DFT results

Q: What does MACE-MPA-0 (machine-learned potential) give for tetragonal ordered Hf$_{0.5}$Zr$_{0.5}$GeO$_{4}$ (I$\bar{4}$) (biaxial ε$_{∥}$ = -1.5%, (001) plane)?
A: The volume is 10.5 Å³/atom.

Task: estimate the DFT (PBEsol) result for Co5PdGe2Si (Amm2).
Answer: formation energy -0.26 eV/atom